First-principles data

Task: estimate the optB88-vdW//rev-vdW-DF2 result for cleavage of hydrogen from surface-bound CH3CH2CH3, with CH3CH2CH2 and H both staying adsorbed, on Mo3Si(110) terminated by silicon (remark: the same calculation in rev-vdW-DF2 missed its lab check; the barrier may be too low, as DFT didn't follow the whole path).
Answer: barrier height from the adsorbed reactant to the transition state 1.16 eV and transition-state level on the energy profile, with the gas-phase reactant as zero 0.73 eV

Q: What does RPBE//rev-vdW-DF2 give for the dissociation of adsorbed CH2N into adsorbed HCN and H on Ru(10-11)?
A: The barrier height from the adsorbed reactant to the transition state is 0.54 eV.

Q: What does optB88-vdW//rev-vdW-DF2 give for the dissociation of adsorbed Mo(NH3)Cl4 into adsorbed Mo(NH2)Cl4 and H on Mo/N-terminated β-Mo2N(001) (remark: the same calculation in rev-vdW-DF2 missed its lab check)?
A: The barrier height from the adsorbed reactant to the transition state is 1.32 eV.

Task: estimate the r2SCAN+rVV10//rev-vdW-DF2 result for the reaction Ni(CH3N(CH3)CH2CHN(CH3)CH3)Cl2* → NiCl2* + CH3N(CH3)CH2CHN(CH3)CH3* on Ni-terminated δ-Ni2Si(100) (axes b < a < c) (remark: the same calculation in rev-vdW-DF2 missed its lab check; the barrier may be far too high, as the path may not begin at the reactant's lowest pose).
Answer: barrier height from the adsorbed reactant to the transition state 0.53 eV